Within GGA-PBEsol, Ti2VMo5N4 in Pmm2 is found to have a N(E) within ~0.4 eV of E$_F$ of 0.564 states/eV per atom. Within HSEsol, a neutral Si antisite on the Ni site (SiNi) (next to 8 Ni and 2 Si) in Ni11 Si1 Y1 in C2/m, monoclinic (26-site supercell) is found to have a N(E) within ~0.4 eV of E$_F$ of 0.268 states/eV per atom, a DOS spin polarization near E$_F$ of -4.70 %, a total spin magnetic moment of the cell of 13.2 μB and a maximum atom-resolved spin moment of 1.021 μB. An Ir substitutional on Ta (IrTa) in alpha-tantalum hemicarbide in P-3m1, trigonal (dopant: Ir, 8.33%) was studied in GGA-PBEsol, where its N(E) within ~0.4 eV of E$_F$ equals 0.337 states/eV per atom. An In substitutional on Si (InSi) in Hf3 Si2 in P4/mbm, tetragonal (sublattice concentration 1/12) was studied in GGA-PBEsol, where its N(E) within ~0.4 eV of E$_F$ equals 0.656 states/eV per atom. In substituting for Ti in D022 TiAl3 in I4/mmm (1 in 16) was studied in HSE12s, where its N(E) within ~0.4 eV of E$_F$ equals 0.353 states/eV per atom. Within vdW-DF3-opt1, Cu5 Ga6 Sc1 Si1 in P1, triclinic (distant pair) is found to have a N(E) within ~0.4 eV of E$_F$ of 0.279 states/eV per atom. Ge1 Hf1 Mo1 in Pnma, orthorhombic was studied in HISS+SOC, where its N(E) within ~0.4 eV of E$_F$ equals 0.285 states/eV per atom. A neutral Rh vacancy ($\mathrm{Vac_{Rh}}$) (next to 4 Pt, 4 Rh and 4 V) in Pt1 Rh2 V1 in Ama2, orthorhombic (32-site supercell) was studied in HSE, where its N(E) within ~0.4 eV of E$_F$ equals 0.557 states/eV per atom. Within r2SCAN+D3(BJ), an Ag substitutional on Rh (AgRh) in Mo1 Nb1 Rh1 Ta1 in F-43m, cubic (sublattice concentration 1/8) is found to have a N(E) within ~0.4 eV of E$_F$ of 0.804 states/eV per atom. Within GGA-PBEsol, a neutral Hf vacancy (VHf) (14-fold site) in Au1 Fe2 Hf5 in I4/mcm, tetragonal (32-site supercell) is found to have a N(E) within ~0.4 eV of E$_F$ of 0.904 states/eV per atom. Within BEEF-vdW, a Li substitutional on Cr (LiCr) in L12 CrPt$_3$ in Pm-3m, cubic (sublattice concentration 1/8) is found to have a N(E) within ~0.4 eV of E$_F$ of 1.142 states/eV per atom, a DOS spin polarization near E$_F$ of 49.70 %, a total spin magnetic moment of the cell of 18.04 μB and a maximum atom-resolved spin moment of 2.767 μB. A Ge substitutional on Al (GeAl) in Ag1 Al4 in C2/m, monoclinic (sublattice concentration 1/24) was studied in HSE, where its N(E) within ~0.4 eV of E$_F$ equals 0.310 states/eV per atom.